First-principles data

Within PET-OMat-S (machine-learned potential), Ta₃Mn₃Al₂ (R3m, No. 160) is found to have a formation enthalpy of -0.1 eV/atom.